Computed values

crystal; system; theory; remark; E(products) − E(reactants) per O replaced by NH when the bare slab reacts with NH₃ and liberates H₂O [eV]
isolated slab with 6 metal-atom layers built from bulk antipolar Pbca Hf₀.₅Zr₀.₅O₂ in the (010) orientation; Miller indices referred to a 10.0 × 5.2 × 5.1 Å cell, alternating Hf and Zr planes, 2 O replaced by NH per 51 Å² cell on each surface; one-shot HSE06 on r2SCAN+rVV10 orbitals and geometries; "not checked against measurements; the bare film is only metastable"; 0.834